Calculated properties

Q: What does r2SCAN disordered spins give for the scandium cobalt germanide ScCoGe (P-62m, No. 189) (transition: Curie)?
A: The Curie temperature TC in the mean-field approximation from the spin-disordered state is 348 K.